Simulation summary

PBEsol gives Ru2NiAl3 (Cmmm) an average volume per atom of 13 Å³ per atom.